{"compound": "hexagonal intermetallic MoMnIr6", "space_group": "P-6m2", "method": "r2SCAN+rVV10", "remark": "not the ground state", "density of states within about 0.2 eV of the Fermi energy [states/eV per atom]": 0.716, "spin polarisation in the vicinity of the Fermi level [%]": 45.68, "largest atomic spin magnetic moment [μB]": 3.522}
{"compound": "spinel nickel germanate", "system": "at 2.5 GPa", "method": "DFT (PBEsol)", "magnetic moment [μB per atom]": 0.57}
{"compound": "rhombohedral lithium azide", "space_group": "R-3m", "system": "+1.12% shear strain between [0001] and [1-100]", "method": "evGW0@r2SCAN", "calculated E_gap [eV]": 7.46}
{"compound": "rhombohedral intermetallic MoPd4", "space_group": "R-3m", "method": "MACE-MPA-0 (machine-learned potential)", "V/N [Å^3/atom]": 15.4}
{"compound": "ZnV2S6", "space_group": "C2/m", "method": "rev-vdW-DF2", "mass density [g/cc]": 3.817, "average nearest-neighbor distance [Å]": 2.333, "lattice parameter along the a axis [Å]": 12.20, "unit cell dimension b [Å]": 3.235, "lattice constant c [Å]": 8.115, "lattice parameter β (conventional cell) [°]": 102.2}
{"compound": "W2IrPtNi2", "space_group": "P4mm", "system": "on the lattice of W2CoPtNi2", "method": "DFT (PBEsol)", "G_Hill [GPa]": 143.8, "isotropic Young's modulus in the Voigt–Reuss–Hill (VRH) scheme [GPa]": 381.8, "elastic tensor component C11 [GPa]": 615.6, "elastic tensor component C12 [GPa]": 204.0, "elastic tensor component C13 [GPa]": 301.3, "elastic tensor component C33 [GPa]": 473.4}
{"compound": "tetragonal intermetallic TiTa2Mo", "space_group": "P4_2/mmc", "method": "DFT (PBEsol)", "density of states within about 0.4 eV of the Fermi energy [states/eV per atom]": 1.312, "relative energy E_rel (reference: Fm-3m ordering) [meV per atom]": -3.078}
{"compound": "orthorhombic Zr3Ni4Ge2Si2", "space_group": "Immm", "system": "+1% biaxial strain in the (010) plane", "method": "HISS", "V/N [Å^3/atom]": 14.5}
{"compound": "tetragonal intermetallic Nb5MoCo4", "space_group": "P4/mmm", "system": "-1.5% biaxial strain in the (001) plane", "method": "r2SCAN meta-GGA", "V/N [Å^3/atom]": 14.3}
{"compound": "orthorhombic intermetallic TaIr2Co", "space_group": "Amm2", "system": "on the lattice of MoIr2Co", "method": "DFT-LDA", "calculated E_gap [eV]": 0.00}
{"compound": "tetragonal intermetallic TaNb2Mn3", "space_group": "I4/mmm", "system": "I4/mmm order with 67% unlike pairs", "method": "r2SCAN meta-GGA", "ΔEf [eV/atom]": -0.04}
{"compound": "C15H26O3S", "space_group": "P1", "system": "at 1.5 GPa", "method": "DFT-LDA", "calculated E_gap [eV]": 4.27}
{"compound": "trigonal intermetallic In2Sn7", "space_group": "P-31m", "system": "+0.5% biaxial strain in the (0001) plane", "method": "DFT (PBEsol)", "V/N [Å^3/atom]": 26.6}
{"compound": "ZrCr2Pd9", "space_group": "P4/mmm", "method": "PBEsol+SOC", "magnetic moment [μB per atom]": 0.47}
{"compound": "SnO2", "space_group": "Fd-3m", "experimental value": "SnO2 (tetragonal, P42/mnm): formation enthalpy = -577.6 kJ/mol (298.15 K)", "method": "LAK", "ΔEf [eV/atom]": -1.74}
{"compound": "orthorhombic intermetallic MnFe3Al2", "space_group": "Cmmm", "method": "DFT (PBEsol)", "ΔEf [eV/atom]": -0.23}